Simulation summary

compound & system & method & remark & result \\
\hline
surface-hydroxylated (0001) α-Al2O3 (areal density of bridging OH = 15.3 nm⁻²) & Cl atom (bonded to Ga; accepting 2 H bonds from O; one of 3 alike) of intact adsorbed GaCl3, at a coverage of 0.73/nm² & r2SCAN on r2SCAN+rVV10 geometries & - & Bader charge on Cl in the ground state -0.60 e; Bader charge of Cl with the core hole (hole charge included) 0.11 e; ΔN_Bader of the adsorbate (core-hole state minus ground state, overestimates charge transfer) 0.14; spread of initial-state Cl 2p3/2 binding-energy shifts over like sites (maximum minus minimum) 0.29 eV \\
(2×2)-O_hcp/Ru(0001) at θ_O = 0.25 & Cl atom (bonded to Si, and to Ru of the surface) of intact adsorbed SiMe3Cl, at a coverage of 0.99/nm² & r2SCAN on r2SCAN+rVV10 geometries & at best metastable, as a reacted form is lower & Bader charge on Cl in the ground state -0.72 e; Bader charge of Cl with the core hole (hole charge included) -0.10 e; ΔN_Bader of the adsorbate (core-hole state minus ground state, overestimates charge transfer) 0.34 \\